First-principles data

| Crystal | Space group | Theory | Result |
|---|---|---|---|
| triclinic GaAu₂Ag₄ | P1̄ | r²SCAN | mean net atomic charge of Ag from Bader analysis 0.08 e; mean net atomic charge of Au from Bader analysis -0.35 e; mean net atomic charge of Ga from Bader analysis 0.39 e |
| monoclinic Zn₂Ca₈P | C2/m | r²SCAN | mean net atomic charge of Ca from Bader analysis 0.99 e; mean net atomic charge of Zn from Bader analysis -2.62 e; mean net atomic charge of P from Bader analysis -2.28 e |
| tetragonal TaRhSr₂O₆ | I4/m | r²SCAN | mean net atomic charge of Sr from Bader analysis 1.64 e; mean net atomic charge of Rh from Bader analysis 1.45 e; mean net atomic charge of Ta from Bader analysis 2.94 e; mean net atomic charge of O from Bader analysis -1.28 e |
| CuZn5 | Cm | r²SCAN | mean net atomic charge of Cu from Bader analysis -0.17 e; mean net atomic charge of Zn from Bader analysis 0.03 e |
| HfTa8Nb2 | C2/m | r²SCAN | mean net atomic charge of Hf from Bader analysis 0.90 e; mean net atomic charge of Ta from Bader analysis -0.14 e; mean net atomic charge of Nb from Bader analysis 0.13 e |
| tetragonal Cu₉SrSi₄ | I4/mcm | r²SCAN | mean net atomic charge of Sr from Bader analysis 1.39 e; mean net atomic charge of Cu from Bader analysis -0.12 e; mean net atomic charge of Si from Bader analysis -0.07 e |
| monoclinic AgLi₂F₄ | C2/c | r²SCAN | mean net atomic charge of Li from Bader analysis 0.91 e; mean net atomic charge of Ag from Bader analysis 1.24 e; mean net atomic charge of F from Bader analysis -0.77 e |
| tetragonal CuNiMn₂N | P4/mmm | r²SCAN | mean net atomic charge of Mn from Bader analysis 0.89 e; mean net atomic charge of Ni from Bader analysis 0.18 e; mean net atomic charge of Cu from Bader analysis -0.44 e; mean net atomic charge of N from Bader analysis -1.52 e |
| tetragonal In₈RuY₂ | P4/mmm | r²SCAN | mean net atomic charge of Y from Bader analysis 1.47 e; mean net atomic charge of Ru from Bader analysis -0.91 e; mean net atomic charge of In from Bader analysis -0.25 e |
| orthorhombic In₅NbTi₆ | Cmmm | r²SCAN | mean net atomic charge of Ti from Bader analysis 0.86 e; mean net atomic charge of Nb from Bader analysis -0.52 e; mean net atomic charge of In from Bader analysis -0.93 e |
| monoclinic V₃LaBa₂O₁₁ | P2₁/c | r²SCAN | mean net atomic charge of Ba from Bader analysis 1.69 e; mean net atomic charge of La from Bader analysis 2.24 e; mean net atomic charge of V from Bader analysis 2.23 e; mean net atomic charge of O from Bader analysis -1.12 e |
| HfZr9Al2 | P4/mmm | r²SCAN | mean net atomic charge of Hf from Bader analysis -0.38 e; mean net atomic charge of Zr from Bader analysis 0.33 e; mean net atomic charge of Al from Bader analysis -1.28 e |
| cubic Sc₆CBi₂ | Fm3̄m | r²SCAN | mean net atomic charge of Sc from Bader analysis 1.10 e; mean net atomic charge of C from Bader analysis -2.41 e; mean net atomic charge of Bi from Bader analysis -2.10 e |
| HfCuGaGe | P4/nmm | r²SCAN | mean net atomic charge of Hf from Bader analysis 1.49 e; mean net atomic charge of Cu from Bader analysis -0.23 e; mean net atomic charge of Ga from Bader analysis -0.41 e; mean net atomic charge of Ge from Bader analysis -0.86 e |
| tetragonal Al₃NbTi₄ | P4/mmm | r²SCAN | mean net atomic charge of Ti from Bader analysis 0.83 e; mean net atomic charge of Nb from Bader analysis -0.82 e; mean net atomic charge of Al from Bader analysis -0.84 e |
| hexagonal ZnTi₄GeC₂ | P6̄m2 | r²SCAN | mean net atomic charge of Ti from Bader analysis 1.51 e; mean net atomic charge of Zn from Bader analysis -0.90 e; mean net atomic charge of Ge from Bader analysis -1.02 e; mean net atomic charge of C from Bader analysis -2.06 e |